Computed values

1. TiNbCo5Pt in Pmm2, #25: MS1 (remark: doubtful: the cells may be in different spin or electronic states, so their differences needn't come from the stated change) density of electronic states g(E) within roughly 0.2 eV on either side of the Fermi level 0.573 states/eV per atom
2. Ti3Ni2Zn in P4/mmm, #123, +2.25% shear strain between [001] and [110]: rVV10 density of electronic states g(E) within roughly 0.2 eV on either side of the Fermi level 1.358 states/eV per atom
3. AuRh7 in Fm-3m, #225, +2.4% uniaxial strain along [110]: HSE density of electronic states g(E) within roughly 0.2 eV on either side of the Fermi level 1.062 states/eV per atom, strain energy E_s 6.676 meV per atom, σ_uniaxial (tensile > 0) 6.080 GPa
4. MoRuGe in P-6m2, #187: LDA density of electronic states g(E) within roughly 0.2 eV on either side of the Fermi level 0.340 states/eV per atom, ⟨v_F⟩ 5.561 10⁵ m/s
5. rock-salt cobalt monoxide, +1.6% biaxial strain in the (110) plane: GGA-PBEsol (remark: not the ground state) density of electronic states g(E) within roughly 0.2 eV on either side of the Fermi level 1.874 states/eV per atom, ⟨v_F⟩ 1.471 10⁵ m/s, spin polarization near the Fermi level -68.10 %, largest atomic spin magnetic moment 2.355 Bohr magnetons, strain energy E_s -1.759 meV per atom, average in-plane stress (σ_xx + σ_yy)/2 (tensile > 0) -0.985 GPa [measured: unstrained CoO (NaCl type, Fm-3m): ordered moment 3.8 μB (for Co, extrapolated to 0 K)]
6. CoTaMo4 in Cmmm, #65, on the lattice of TiTaMo4: rMS-RPBEl density of electronic states g(E) within roughly 0.2 eV on either side of the Fermi level 0.893 states/eV per atom, spin polarization near the Fermi level 15.13 %, largest atomic spin magnetic moment 1.808 Bohr magnetons
7. AgNi3Cu3Al in R3m, #160: LDA density of electronic states g(E) within roughly 0.2 eV on either side of the Fermi level 0.559 states/eV per atom
8. Ti2GaC in R3m, #160, -2% uniaxial strain along [1-100]: GAM density of electronic states g(E) within roughly 0.2 eV on either side of the Fermi level 0.338 states/eV per atom, ⟨v_F⟩ 4.334 10⁵ m/s
9. Rb2HgF6 in Fm-3m, +0.8% uniaxial strain along [001]: GGA-PBEsol (remark: doubtful: the average over energy may be far from the value at the Fermi level itself, and can even change the other way) density of electronic states g(E) within roughly 0.2 eV on either side of the Fermi level 0.978 states/eV per atom
10. Mo4SiC2P in P-6m2, #187: SCAN density of electronic states g(E) within roughly 0.2 eV on either side of the Fermi level 0.615 states/eV per atom
11. SiGe in I-4m2, on the lattice of SiSn: GGA-PBEsol density of electronic states g(E) within roughly 0.2 eV on either side of the Fermi level 0.457 states/eV per atom, ⟨v_F⟩ 11.58 10⁵ m/s
12. Nb5Sb in Cmmm, #65: r2SCAN+SOC density of electronic states g(E) within roughly 0.2 eV on either side of the Fermi level 0.766 states/eV per atom
13. TaAlCo3Cu in R3m, #160: GGA-PBEsol density of electronic states g(E) within roughly 0.2 eV on either side of the Fermi level 1.213 states/eV per atom, spin polarization near the Fermi level -41.86 %, largest atomic spin magnetic moment 0.523 Bohr magnetons
14. γ-zirconium monohydride in P4_2/mmc, #131, +1.6% biaxial strain in the (001) plane, other dimensions held: rSCAN (remark: doubtful) density of electronic states g(E) within roughly 0.2 eV on either side of the Fermi level 0.450 states/eV per atom, ⟨v_F⟩ 3.363 10⁵ m/s
15. B1 chromium monocarbide, -3% biaxial strain in the (001) plane, other dimensions held: r²SCAN density of electronic states g(E) within roughly 0.2 eV on either side of the Fermi level 0.468 states/eV per atom, ⟨v_F⟩ 2.987 10⁵ m/s, largest atomic spin magnetic moment 2.053 Bohr magnetons
16. TiCr4Mo2 in R-3m, #166: LAK density of electronic states g(E) within roughly 0.2 eV on either side of the Fermi level 0.493 states/eV per atom
17. PdNi2AuIn2 in Cmmm, #65: TPSS density of electronic states g(E) within roughly 0.2 eV on either side of the Fermi level 0.622 states/eV per atom
18. IrRu5 in Cmmm, #65: MS0 density of electronic states g(E) within roughly 0.2 eV on either side of the Fermi level 0.945 states/eV per atom
19. Zr2ScRh3 in Immm, #71: OFR2 density of electronic states g(E) within roughly 0.2 eV on either side of the Fermi level 0.626 states/eV per atom
20. TaRhAl5 in P4/mmm, #123: WC density of electronic states g(E) within roughly 0.2 eV on either side of the Fermi level 0.465 states/eV per atom
21. TaRuCo2 in I4/mmm, #139, +0.8% biaxial strain in the (001) plane: LDA density of electronic states g(E) within roughly 0.2 eV on either side of the Fermi level 0.893 states/eV per atom, ⟨v_F⟩ 2.810 10⁵ m/s
22. Cu2Al in I4/mmm, #139: LAK density of electronic states g(E) within roughly 0.2 eV on either side of the Fermi level 0.213 states/eV per atom, ⟨v_F⟩ 11.27 10⁵ m/s
23. AlMnPd6 in P4/mmm, #123: OFR2 density of electronic states g(E) within roughly 0.2 eV on either side of the Fermi level 0.852 states/eV per atom, spin polarization near the Fermi level -1.21 %, largest atomic spin magnetic moment 3.885 Bohr magnetons
24. V2CSb in P6_3/mmc, #194, +4.5% biaxial strain in the (0001) plane: v2-sregTM density of electronic states g(E) within roughly 0.2 eV on either side of the Fermi level 0.926 states/eV per atom